DFT results

- YB<sub>3</sub> in Pbam: PBE average volume per atom 11.5 Å^3/atom
- ZrCuSi in Pnma: r2SCAN formation energy -0.71 eV per atom
- Ba<sub>2</sub>ZnP<sub>2</sub> in Ibam: HSE06 calculated E<sub>gap</sub> 1.21 eV
- LiOsRh2 in Imm2: PBE average volume per atom 13.7 Å^3/atom
- SrHgO<sub>2</sub> in R-3: r2SCAN mass density 7.12 g/cm3, ΔE vs. competing phases 23 meV/atom, crystal binding energy relative to isolated atoms 3.81 eV per atom
- K2O2 in Cmce: HSE06 calculated E<sub>gap</sub> 3.96 eV
- Ag2ZnGeSe4 in I-4: a fit to the RPA's screening (on r2SCAN's bands) inverse screening radius 1.21 Å⁻¹
- Mn<sub>3</sub>Ni in Fm-3m: r2SCAN net magnetization 1.17 μB/atom
- CsMn2AsPo in I4mm: r2SCAN+rVV10 largest atom-resolved magnetic moment 4.09 μ_B, saturation magnetic polarisation J<sub>s</sub> 0.00 T, energy of the lowest non-ferromagnetic order relative to the ferromagnetic state -335 meV per magnetic atom
- Rb<sub>2</sub>LiAlF<sub>6</sub> in P-3m1: r2SCAN calculated E<sub>gap</sub> 8.14 eV
- ReNBr<sub>3</sub> in P-1: r2SCAN+rVV10 largest atom-resolved magnetic moment 0.29 μ_B, saturation magnetic polarisation J<sub>s</sub> 0.00 T, energy of the lowest non-ferromagnetic order relative to the ferromagnetic state -7 meV per magnetic atom
- Li<sub>3</sub>Sc(BO<sub>3</sub>)<sub>2</sub> in P2<sub>1</sub>/c: r2SCAN+rVV10 formation energy -2.83 eV per atom
- Cs<sub>2</sub>NaAcI<sub>6</sub> in R-3: HSE06 with spin-orbit coupling ΔE<sub>g</sub> (smallest vertical gap minus band gap, HSE06 with SOC) 0.00 eV, HSE06 band gap reduction due to spin-orbit coupling 0.30 eV
- KAgF<sub>2</sub> in I4<sub>1</sub>/amd: an optimally tuned hybrid with spin-orbit coupling calculated E<sub>gap</sub> 6.17 eV
- Cu<sub>3</sub>Mn<sub>4</sub>ZrO<sub>12</sub> in Im-3: r2SCAN largest atom-resolved magnetic moment 2.90 μ_B, saturation magnetic polarisation J<sub>s</sub> 0.68 T, absolute spin polarisation at the Fermi level 100 %, energy of the lowest non-ferromagnetic order relative to the ferromagnetic state 48 meV per magnetic atom
- LaBiO<sub>2</sub>Cl<sub>2</sub> in Pmma: PBEsol, at the ground state's structure estimated energy of the trivalent cerium 5d state below the bottom of the conduction band 0.11 eV
- Rb3As2I9 in P-3m1: r2SCAN+rVV10 average volume per atom 40.4 Å^3/atom
- Na3V3O6(BO3)2 in Cc: r2SCAN formation energy -2.45 eV per atom
- KClO4 in P6222: r2SCAN net magnetization 0.00 μB/atom
- AgCuF5 in P-1: r2SCAN largest atom-resolved magnetic moment 1.06 μ_B, energy of the lowest non-ferromagnetic order relative to the ferromagnetic state -117 meV per magnetic atom
- LiPt3O4 in P-43n, no spin: r2SCAN average volume per atom 11.2 Å^3/atom
- potassium hexafluorotitanate in P-3m1: HSE06 net magnetization 0.00 μB/atom
- WRe<sub>2</sub>Ni<sub>2</sub>Os in Pmma: r2SCAN mass density 17.91 g/cm3, ΔE vs. competing phases 72 meV/atom, crystal binding energy relative to isolated atoms 6.76 eV per atom, electronic DOS g(E<sub>F</sub>) 0.53 per eV per atom
- Mn5Si3-type Zr<sub>5</sub>Si<sub>3</sub>, compare: mixture: PBEsol against the same mixture formation energy with respect to competing phases (PBEsol) 27 meV/atom
- BaMgZnBi2 in Pnma: r2SCAN+D3 formation energy -0.60 eV per atom
- CsGaF<sub>4</sub> in I4<sub>1</sub>/a: r2SCAN net magnetization 0.00 μB/atom
- Pt<sub>3</sub>Ga<sub>5</sub>Sn in P3m1: r2SCAN net magnetization 0.00 μB/atom
- InMo<sub>3</sub>Te<sub>3</sub> in P6<sub>3</sub>/m: r2SCAN calculated E<sub>gap</sub> 0.00 eV; vs expt.: band gap 0 eV (a metal, no gap)
- BaTbAgS<sub>3</sub> in C2/m: HSE06 (remark: 4f levels left out) calculated E<sub>g</sub> (direct) 1.82 eV
- Pb<sub>2</sub>PaO<sub>4</sub>Cl in P4/mmm: PBE average volume per atom 17.7 Å^3/atom
- Li<sub>5</sub>Sc<sub>2</sub>Nb<sub>2</sub>C<sub>3</sub> in P-3m1: r2SCAN mass density 2.77 g/cm3, crystal binding energy relative to isolated atoms 4.69 eV per atom, electronic DOS g(E<sub>F</sub>) 0.36 per eV per atom
- Mg2Au5 in C2/m: r2SCAN formation energy -0.44 eV per atom